We ran PBEsol on rhombohedral Y8InSb3Te4 (R-3m) and found that its formation enthalpy is -1.23 eV per atom.
We ran PBEsol on cubic Os2CoGe (F-43m) and found that its formation enthalpy is 0.45 eV per atom.